* Ga5AsSb4 in I-4: PBE (remark: doubtful: it includes the strain energy of another functional's geometry) formation energy from the elements -0.18 eV/atom
* ScGaAl2As4 in I4/mmm: LDA (remark: doubtful: it includes the strain energy of another functional's geometry) formation energy from the elements -0.40 eV/atom
* PbSc2NbO6 in No. 155: SevenNet-l3i5 (machine-learned potential) formation energy from the elements -2.51 eV/atom
* ZnBi2SiO6 in No. 146: PBE formation energy from the elements -1.57 eV/atom
* ordered Ga0.75Al0.25N in No. 166: MACE-MPA-0 (machine-learned potential) formation energy from the elements -0.32 eV/atom
* HgZn5O6 in No. 156: SevenNet-0 (machine-learned potential) formation energy from the elements -1.23 eV/atom
* scheelite-type KO4I: LDA formation energy from the elements -0.83 eV/atom; vs measured: formation enthalpy -467.2 kJ/mol (298 K)
* MoPdGe in No. 189: PET-OMAD-S (machine-learned potential) formation energy from the elements -0.19 eV/atom
* CuRhP in P-62m: LDA (remark: doubtful: it includes the strain energy of another functional's geometry) formation energy from the elements -0.25 eV/atom
* ordered PbSi0.5Ge1.5 in No. 8: PBE formation energy from the elements 0.21 eV/atom
* Ge5Si7 in No. 8: r2SCAN (remark: doubtful: it includes the strain energy of another functional's geometry) formation energy from the elements 0.03 eV/atom
* WTaS3Te in No. 156: r2SCAN+rVV10 (remark: doubtful: it includes the strain energy of another functional's geometry) formation energy from the elements -0.79 eV/atom
* IrCu in No. 166: PET-OMat-S (machine-learned potential) formation energy from the elements 0.09 eV/atom
* Pb3HfTi2O9 in No. 65: SevenNet-0 (machine-learned potential) formation energy from the elements -2.41 eV/atom
* FeCoPd in No. 44: revTPSS (remark: doubtful: it includes the strain energy of another functional's geometry) formation energy from the elements 0.05 eV/atom
* SnSSe in No. 10: PBEsol (remark: doubtful: it includes the strain energy of another functional's geometry) formation energy from the elements -0.40 eV/atom
* InGaAl2O6 in No. 146: PBEsol formation energy from the elements -2.43 eV/atom
* Ga2LuAlO6 in No. 146: MACE-MPA-0 (machine-learned potential) formation energy from the elements -2.69 eV/atom
* PdFe3 in No. 65: LAK (remark: doubtful: it includes the strain energy of another functional's geometry) formation energy from the elements 0.14 eV/atom
* Sb4O4SeTe in C2/m: MACE-MPA-0 (machine-learned potential) formation energy from the elements -0.93 eV/atom
* Pb2CdI6 in P3m1: rev-vdW-DF2 formation energy from the elements -0.91 eV/atom
* purple plague (gold dialuminide) in No. 225: SevenNet-0 (machine-learned potential) formation energy from the elements -0.45 eV/atom; vs measured: formation enthalpy -30.2 kcal/mol (298 K)
* Ga4In2N3Sb3 in Cm: PBEsol+D3(BJ) (remark: doubtful: it includes the strain energy of another functional's geometry) formation energy from the elements 0.06 eV/atom
* ordered MgS0.8Te0.2 in No. 119: PET-MAD-S 1.6 (machine-learned potential) formation energy from the elements -1.53 eV/atom
* CsCl-type nickel monosilicide: r2SCAN (remark: doubtful: it includes the strain energy of another functional's geometry) formation energy from the elements -0.22 eV/atom; vs measured: NiSi (Pnma): formation enthalpy -89.6 kJ/mol (298 K)
* ordered Mg0.5Zn0.5O in No. 156: vdW-DF-cx formation energy from the elements -2.31 eV/atom
* LaHo3N4 in No. 221: SevenNet-l3i5 (machine-learned potential) formation energy from the elements -1.61 eV/atom
* LuPd2 in No. 139: PET-OMat-S (machine-learned potential) formation energy from the elements -0.84 eV/atom
* MgSiN2 in R3m: PBE (remark: doubtful: it includes the strain energy of another functional's geometry) formation energy from the elements -0.81 eV/atom
* TaWCN in No. 25: MACE-MPA-0 (machine-learned potential) formation energy from the elements -0.42 eV/atom
* MoSbBr in No. 187: PBE (remark: doubtful: it includes the strain energy of another functional's geometry) formation energy from the elements 0.14 eV/atom
* Ta2Si4C3Ge3 in No. 156: LAK (remark: doubtful: it includes the strain energy of another functional's geometry) formation energy from the elements 0.40 eV/atom